DFT results

Aluminum at the titanium position (Al_Ti) in a sheet of titanium(IV) sulfide (TiS2) (Al doping level: 8.33%) was studied in GGA-PBEsol, where its vertical distance between the top and bottom atoms equals 2.848 Å, its average distance from the dopant site to its 6 nearest neighbors equals 2.405 Å and its relative variation of the area per atom equals 0.021 %.